[HSE06+D3] scandium oxyfluoride (Pmmn, no. 59): computed E_gap = 6.55 eV
[hybrid DFT (HSE06)] CsGaS2-mC16 (C2/c, no. 15): computed E_gap = 4.42 eV